Calculated properties

formula  symmetry  functional  elastic stiffness C44 [GPa]  elastic stiffness C55 [GPa]  elastic stiffness C66 [GPa]  elastic stiffness C15 [GPa]  elastic stiffness C25 [GPa]  elastic stiffness C35 [GPa]
Cu5 Ir1  C2/m, No. 12  DFT-r2SCAN  44.7  91.6  103  -30.5  11.5  15.0